{"compound": "gas-phase dissociative ionization e⁻ + Ru(C4H6)(CO)2 → Ru(CO)2⁺ + 1,3-C4H6 + 2 e⁻", "system": "ligand: butadiene", "method": "ωB97M-V//ωB97X-D3(BJ)", "remark": "not checked against measurements", "0 K thermochemical threshold energy [eV]": 9.90}
{"compound": "gas-phase dissociative ionization e⁻ + SnMe3(NHtBu) → SnMe3⁺ + NHtBu + 2 e⁻", "method": "B2GP-PLYP-D3(BJ)//ωB97X-D3(BJ)", "remark": "not checked against measurements", "0 K thermochemical threshold energy [eV]": 9.38}
{"compound": "MoO2(OH)⁺ + OH⁻ channel in the electron-impact ion-pair dissociation of gas-phase MoO2(OH)2", "method": "r²SCAN-D4//ωB97X-D3(BJ)", "remark": "not checked against measurements", "0 K thermochemical threshold energy [eV]": 11.94}
{"compound": "the gas-phase dissociative ionization e⁻ + GaMe(OH) → Ga(OH) + CH3⁺ + 2 e⁻", "method": "PBE0-D3(BJ)//ωB97X-D3(BJ)", "remark": "not checked against measurements", "0 K thermochemical threshold energy [eV]": 10.95}
{"compound": "electron-impact ion-pair formation from gas-phase SiOBr2 giving SiOBr⁺ and Br⁻", "method": "B2GP-PLYP-D3(BJ)//ωB97X-D3(BJ)", "remark": "not checked against measurements", "0 K thermochemical threshold energy [eV]": 9.28}
{"compound": "dissociative electron attachment to gas-phase C2H5F yielding H⁻ and CH2FCH2", "system": "parent molecule: fluoroethane", "method": "ωB97M-V//ωB97X-D3(BJ)", "remark": "not checked against measurements", "0 K thermochemical threshold energy [eV]": 3.59}
{"compound": "I⁺ fragment ion production via e⁻ + SnCl2I2 → SnCl2I + I⁺ + 2e⁻ in the gas phase", "method": "B2GP-PLYP-D3(BJ)//ωB97X-D3(BJ)", "remark": "not checked against measurements", "0 K thermochemical threshold energy [eV]": 12.65}
{"compound": "the gas-phase dissociative ionization e⁻ + PbF → Pb⁺ + F + 2 e⁻", "method": "PBE0-D3(BJ)//ωB97X-D3(BJ)", "remark": "not checked against measurements", "0 K thermochemical threshold energy [eV]": 11.06}
{"compound": "the gas-phase dissociative ionization e⁻ + WF4(NH2) → WF4⁺ + NH2 + 2 e⁻", "method": "B2GP-PLYP-D3(BJ)//ωB97X-D3(BJ)", "remark": "not checked against measurements", "0 K thermochemical threshold energy [eV]": 12.61}
{"compound": "gas-phase dissociative ionization e⁻ + RhCp(OH2) → RhCp⁺ + H2O + 2 e⁻", "method": "PBE0-D3(BJ)//ωB97X-D3(BJ)", "remark": "not checked against measurements", "0 K thermochemical threshold energy [eV]": 7.08}
{"compound": "gas-phase DI channel e⁻ + RuClBr → 2e⁻ + RuBr⁺ + Cl", "method": "r²SCAN-D4//ωB97X-D3(BJ)", "remark": "not checked against measurements", "0 K thermochemical threshold energy [eV]": 12.10}
{"compound": "O-loss channel forming AsF⁻ in DEA to gaseous AsOF", "method": "ωB97M-V//ωB97X-D3(BJ)", "remark": "not checked against measurements", "0 K thermochemical threshold energy [eV]": 4.44}
{"compound": "O⁺ fragment ion production via e⁻ + HfOBr → HfBr + O⁺ + 2e⁻ in the gas phase", "method": "ωB97M-V//ωB97X-D3(BJ)", "remark": "not checked against measurements", "0 K thermochemical threshold energy [eV]": 21.15}
{"compound": "the gas-phase dissociative ionization e⁻ + GaH3(OH2) → GaH2(OH2)⁺ + H + 2 e⁻", "method": "ωB97M-V//ωB97X-D3(BJ)", "remark": "not checked against measurements", "0 K thermochemical threshold energy [eV]": 9.24}
{"compound": "F-loss channel forming HfHF⁻ in DEA to gaseous HfHF2", "method": "r²SCAN-D4//ωB97X-D3(BJ)", "remark": "not checked against measurements", "0 K thermochemical threshold energy [eV]": 6.47}
{"compound": "the gas-phase dissociative electron attachment e⁻ + CHFI2 → CHI2⁻ + F", "method": "r²SCAN-D4//ωB97X-D3(BJ)", "remark": "not checked against measurements", "0 K thermochemical threshold energy [eV]": 2.52}
{"compound": "the gas-phase dissociative ionization e⁻ + RuI2(CO)3 → RuI2(CO)2 + CO⁺ + 2 e⁻", "method": "r²SCAN-D4//ωB97X-D3(BJ)", "remark": "not checked against measurements", "0 K thermochemical threshold energy [eV]": 15.10}
{"compound": "dissociative electron attachment to gas-phase MoOCl4 yielding O⁻ and MoCl4", "method": "PBE0-D3(BJ)//ωB97X-D3(BJ)", "remark": "not checked against measurements", "0 K thermochemical threshold energy [eV]": 3.08}
{"compound": "dissociative electron capture by Ni(PF3)3 in the gas phase giving Ni(PF3)2 + PF3⁻", "method": "B2GP-PLYP-D3(BJ)//ωB97X-D3(BJ)", "remark": "not checked against measurements", "0 K thermochemical threshold energy [eV]": 2.14}
{"compound": "gas-phase ion-pair formation e⁻ + NEt3 → NEt2⁺ (rearranged) + C2H5⁻ + e⁻", "system": "parent molecule: triethylamine", "method": "PBE0-D3(BJ)//ωB97X-D3(BJ)", "remark": "not checked against measurements", "0 K thermochemical threshold energy [eV]": 8.52}
{"compound": "gas-phase dissociative electron attachment e⁻ + HfCl4(PMe3) → HfCl3(PMe3) + Cl⁻", "method": "r²SCAN-D4//ωB97X-D3(BJ)", "remark": "not checked against measurements", "0 K thermochemical threshold energy [eV]": 1.49}
{"compound": "gas-phase ion-pair formation e⁻ + Ga(MeCp)Me → Ga(MeCp)⁺ + CH3⁻ + e⁻", "method": "ωB97M-V//ωB97X-D3(BJ)", "remark": "not checked against measurements", "0 K thermochemical threshold energy [eV]": 8.06}
{"compound": "electron ionization of gaseous SrF with loss of a neutral fluorine atom to leave Sr⁺ + 2e⁻", "method": "ωB97M-V//ωB97X-D3(BJ)", "remark": "not checked against measurements", "0 K thermochemical threshold energy [eV]": 11.16}
{"compound": "H-loss channel forming Mo(CO)2⁻ in DEA to gaseous MoH(CO)2", "method": "r²SCAN-D4//ωB97X-D3(BJ)", "remark": "not checked against measurements", "0 K thermochemical threshold energy [eV]": 1.40}
{"compound": "the gas-phase dissociative ionization e⁻ + SiFCl2I → SiFCl2 + I⁺ + 2 e⁻", "method": "r²SCAN-D4//ωB97X-D3(BJ)", "remark": "not checked against measurements", "0 K thermochemical threshold energy [eV]": 13.47}
{"compound": "gas-phase dissociative electron attachment e⁻ + tBuCHO → (CH3)2CCHO⁻ + CH3", "system": "parent molecule: 2,2-dimethylpropanal", "method": "B2GP-PLYP-D3(BJ)//ωB97X-D3(BJ)", "remark": "not checked against measurements", "0 K thermochemical threshold energy [eV]": 1.69}
{"compound": "dissociative electron attachment to gas-phase Mo(O)H2 yielding H⁻ and Mo(O)H", "method": "r²SCAN-D4//ωB97X-D3(BJ)", "remark": "not checked against measurements", "0 K thermochemical threshold energy [eV]": 2.22}
{"compound": "gas-phase dissociative electron attachment e⁻ + HfMeF2 → HfF2⁻ + CH3", "method": "CCSD(T)//ωB97X-D3(BJ)", "remark": "not checked against measurements", "0 K thermochemical threshold energy [eV]": 2.04}
{"compound": "dissociative electron attachment to gas-phase SiClBrI2 yielding I⁻ and SiClBrI", "method": "B2GP-PLYP-D3(BJ)//ωB97X-D3(BJ)", "remark": "not checked against measurements", "0 K thermochemical threshold energy [eV]": 0.02}
{"compound": "the gas-phase dissociative ionization e⁻ + GeOF → GeF + O⁺ + 2 e⁻", "method": "PBE0-D3(BJ)//ωB97X-D3(BJ)", "remark": "not checked against measurements", "0 K thermochemical threshold energy [eV]": 17.81}
{"compound": "dissociative electron capture by SbH2(NCO) in the gas phase giving SbH2 + NCO⁻", "method": "r²SCAN-D4//ωB97X-D3(BJ)", "remark": "not checked against measurements", "0 K thermochemical threshold energy [eV]": -0.30}
{"compound": "O⁺ fragment ion production via e⁻ + ReOF → ReF + O⁺ + 2e⁻ in the gas phase", "method": "CCSD(T)//ωB97X-D3(BJ)", "remark": "not checked against measurements; some of this molecule's thresholds have a large triples correction; a ground state's spin is unsure", "0 K thermochemical threshold energy [eV]": 20.13}